DFT results

formula, space group, theory, computed band gap [eV]
PuNpK2Se4, P2/m, HSE, 1.54